DFT results

| Formula | Symmetry | Theory | Enthalpy of formation [eV per atom] | lab value |
|---|---|---|---|---|
| orthorhombic AsBiCd2O6 | Cmc21, no. 36 | HSE06 | -1.3 | - |
| tetragonal BaO12Pb3Ti4 | I4mm, no. 107 | HSE06 | -2.6 | - |
| rhombohedral Sc3Se8 | R-3, no. 148 | r²SCAN | -1.2 | - |
| tetragonal Cd2I2Te | I-4m2, no. 119 | r2SCAN+rVV10 | -0.6 | - |
| triclinic NbO15P5 | P1, no. 1 | r²SCAN | -2.3 | - |
| ZrO2 | P21/m | r²SCAN | -3.7 | ZrO2 (phase not stated): formation enthalpy -1090 kJ/mol (298 K) |
| Cd(SeCN)2 | P21/c | r²SCAN | 0.2 | - |
| triclinic F5HLiP | P-1, no. 2 | r²SCAN | -2.5 | - |